DFT results

[DFT (r2SCAN)] tetragonal Al₃GaPd₄Ca₂ (P4̄m2): Pd–Al nearest-neighbor distance = 2.45 Å, Pd–Ga nearest-neighbor distance = 2.53 Å, Ca–Pd nearest-neighbor distance = 3.27 Å